DFT results

Formula  Space group  Functional  σ_abs at the first N K-edge XAS peak (BSE) [Mb]
monoclinic (NO₂)BrF₄  No. 12  the Bethe-Salpeter equation for an X-ray absorption spectrum (on r²SCAN's bands)  15.381